NiRuCo6 (Pmm2) by MACE-MPA-0 (machine-learned potential) → E_f 0.07 eV atom⁻¹
PdTa2O6 (P-421m) by DFT-r2SCAN → E_f -2.41 eV atom⁻¹
Mn4NbPtC2 (Immm) by DFT-r2SCAN (remark: doubtful: it includes the strain energy of another functional's geometry) → E_f -0.04 eV atom⁻¹
Al2CoSeO8 (Cmmm) by DFT-r2SCAN → E_f -1.87 eV atom⁻¹
NbTl2Br2I4 (I4/mmm) by DFT-HSE06 (remark: doubtful: it includes the strain energy of another functional's geometry) → E_f -0.79 eV atom⁻¹
VSe2 (P63mc) by HSE06+D3(BJ) (remark: doubtful: it includes the strain energy of another functional's geometry) → E_f -0.84 eV atom⁻¹
ThSi2-type BaGe2 by SCAN (remark: doubtful: it includes the strain energy of another functional's geometry) → E_f -0.59 eV atom⁻¹
Ta8Ni3Pt (I4/m) by DFT-r2SCAN → E_f -0.30 eV atom⁻¹
Al3Ga4NAs6 (R3m) by MACE-MPA-0 (machine-learned potential) → E_f -0.34 eV atom⁻¹
Ag6MnTi (P4/mmm) by MACE-MPA-0 (machine-learned potential) → E_f 0.18 eV atom⁻¹
InHgAgTe3 (Cm) by DFT-PBEsol → E_f -0.19 eV atom⁻¹
Ca2RuCoSn4 (Amm2) by MACE-MPA-0 (machine-learned potential) → E_f -0.39 eV atom⁻¹